formula, symmetry, functional, Ca–neighbour distance averaged over the 11 closest atoms [Å]
As1 Ca1 Na3 Sb2 Sr2, Amm2, HSE06, 3.527